Computed values

A rhenium atom occupying an aluminum lattice site (ReAl) in wurtzite AlN [P6_3mc, hexagonal] (net spin 2 μB at charge +2 and 1 μB at charge +1) was studied in HISS (remark: such barriers missed their lab check, and real ones can be far lower), where its classical capture barrier from the configuration-coordinate curves (hole capture at charge +1) equals 1.42 eV and its Marcus capture barrier (hole capture at charge +1) equals 1.13 eV.